First-principles data

1. Sr3CaMg8 (P3m1): PBE energy of mixing from CaMg2 and SrMg2 in the P63/mmc structure 2.373 meV/atom